Computed values

formula  symmetry  functional  calculated band gap [eV]
Pd2MgSb  P6_3/mmc  r2SCAN meta-GGA  0.00
C15H12AgF3N4O3S  P-1  HSE06 hybrid DFT  3.97